Crystal & Space group & System & Theory & Result \\
\hline
ordered In0.875Al0.125Sb & #25 & - & DFT-PBEsol & lattice parameter a 5.588 Å; b 5.891 Å; unit cell dimension c 12.74 Å; theoretical density 7.144 g/cm3; average distance from each atom to its closest neighbor 2.986 Å \\
Mn4P3 & C2/m & at 3 GPa & DFT-r2SCAN & lattice parameter a 12.79 Å; b 3.201 Å; unit cell dimension c 8.631 Å; theoretical density 5.981 g/cm3; average distance from each atom to its closest neighbor 2.272 Å; distance from manganese to the closest atom in its first coordination shell 2.237 Å \\